Task: estimate the r2SCAN result for Mn2Co3RuSn2 [Fmmm].
Answer: average nearest-neighbor distance around Ru (CN = 14) 2.800 Å